| Compound | Symmetry | Theory | Result |
|---|---|---|---|
| GeO2 | F222 | PBE | magnetic moment 0.0 μB per atom |
| LaOs2Si2 | I4/mmm | r2SCAN | volume 18 Å³ per atom |